* CuFeCl4 [I-4]: r2SCAN meta-GGA net magnetization 0.00 μB per atom